| Crystal | Symmetry | Case | Functional | Result | experimental value |
|---|---|---|---|---|---|
| CsH₂SbO₄ | No. 4 | - | DFT (PBE) | static dielectric constant 7.2 | - |
| ordered Cd₀.₂₅Zn₀.₇₅O | No. 38 | (001) in-plane biaxial strain of -1% | DFT (PBE) | longest distance from Zn to its first shell of neighbours 2.057 Å; strain normal to the (001) plane 1.508 % | - |
| BiMn₂VO₇ | No. 8 | (001) in-plane biaxial strain of -2% | MACE-MPA-0 (machine-learned potential) | energy relative to the unstrained cell 6.271 meV/atom; mean in-plane stress, positive in tension -4.031 GPa | - |
| SnSiO4 | F-43m | - | DFT (PBEsol) | lattice constant a 8.131 Å; density 2.605 g/cm³; mean distance to the nearest neighbour 1.661 Å | - |
| Li₄BiH₄ | No. 87 | - | DFT (PBEsol) | volume 10.8 Å³/atom | - |
| silver antimony disulfide | No. 47 | - | PW91 | density of states within about 0.2 eV of the Fermi level 0.521 states/eV per atom; mean Fermi velocity 5.387 10⁵ m/s | - |
| Mn₂OS | No. 187 | pressurized to 10 GPa | LAK | magnetic moment 2.50 μB/atom | - |
| Zr2TiSe6 | P-3m1 | - | rev-vdW-DF2 | volume 23.8 Å³/atom | - |
| VNbO₄ | No. 115 | pressurized to 4 GPa | MACE-MPA-0 (machine-learned potential) | volume 10.1 Å³/atom | - |
| t-zirconium oxide | - | (110) in-plane biaxial strain of -1.5% | DFT (PBE) | static dielectric constant 60.1 | unstrained ZrO2 (tetragonal, P42/nmc): static permittivity = 26 (ceramic, 298 K, at 100 kHz) |
| MoTeSe | No. 160 | (0001) in-plane biaxial strain of +2% | PBE+D3(BJ) | computed band gap 0.49 eV | - |
| Ni₃Au₃Sn₂ | No. 166 | (101̄0) in-plane biaxial strain of +1% | r2SCAN meta-GGA | density of states within about 0.2 eV of the Fermi level 0.443 states/eV per atom; energy relative to the unstrained cell 0.281 meV/atom; mean in-plane stress, positive in tension 0.532 GPa | - |